First-principles data

| crystal | space group | case | theory | remark | result |
|---|---|---|---|---|---|
| MgHg2S3 | Cmc21 | (100) surface, 12.3 Å film | N12 | - | electron affinity 4.3 eV |
| SrMgGe3 | Cmcm | (001) surface, 8.1 Å film | HSEsol | doubtful | work function 4.0 eV |